Calculated properties

HSE06 predicts that ZnVF5 in C2/c has a magnetic moment of 0.3 μB per atom. PBEsol predicts that a slab model of the (110) surface of NiPt (approximately 8 Å thick, {100} in cubic notation, with gold replacing the outermost platinum) has a magnetic moment of 0.4 μB per atom.